Calculated properties

rutile-phase TiO₂ containing 2 Mg and 4 Ta in place of Ti atoms per 12 formula units, lowest arrangement found, stress-free, space group Cmmm, the ideal rutile cell's axes a ≤ b | DFT (PBEsol) (remark: not checked against measurements) | lattice constant a: 4.651 Å | lattice constant b: 4.651 Å | lattice constant c: 3.015 Å | volume per formula unit: 32.61 Å³
zb-Al₀.₆₇Sc₀.₃₃N:Y with Y on 4.17% of cation sites, zero pressure, one Al₃₀Sc₁₆Y₂N₄₈ SQS | DFT (r2SCAN) (remark: not checked against measurements) | lattice constant a: 4.574 Å
wz-Zn₀.₆₇Mg₀.₃₃O with Y and compensating vacancies on 8.33% and 4.17% of the cation lattice sites, respectively, zero pressure, one Zn₂₆Mg₁₆Y₄O₄₈ SQS | DFT (r2SCAN) (remark: not checked against measurements) | lattice constant a: 3.274 Å | lattice constant c: 5.185 Å
wurtzite Ga₀.₇₅Sc₀.₂₅N with 8.33% Y on the cation sublattice, zero pressure, one Ga₃₂Sc₁₂Y₄N₄₈ SQS | DFT (r2SCAN) (remark: not checked against measurements) | lattice constant a: 3.333 Å | lattice constant c: 5.218 Å
B1-structure Al₀.₆₇Sc₀.₃₃N with O at an anion-site fraction of 12.5% and charge-compensating cation vacancies at a cation-site fraction of 4.17%, zero pressure, one Al₃₀Sc₁₆N₄₂O₆ SQS | DFT (r2SCAN) (remark: not checked against measurements) | lattice constant a: 4.217 Å
rock salt Al0.67Sc0.33N with compensating vacancies on 2.08% of the cation sites and compensating vacancies on 2.08% of the N sites, zero pressure, one Al₃₁Sc₁₆N₄₇ SQS | DFT (LDA) | lattice constant a: 4.187 Å
layered hexagonal (held flat) GaN with Ti on 18.8% of the cation sites and compensating vacancies on 6.25% of the cation sites, stress-free, one quasi-random Ga36Ti9N48 cell | DFT (PBEsol) (remark: not checked against measurements) | lattice constant a: 3.343 Å | lattice constant c: 4.554 Å
SrTiO₃ perovskite, (111) film clamped to the lattice of SrVO3, space group P-1, pseudocubic axes a ≤ b ≤ c | DFT (LDA) (remark: not checked against measurements) | lattice constant a: 3.810 Å | lattice constant b: 3.822 Å | lattice constant c: 3.834 Å | volume per formula unit: 55.79 Å³ | mean bond angle at the anions that join octahedra: 168.8 degrees | largest deviation of a cell angle from 90°: 1.5 degrees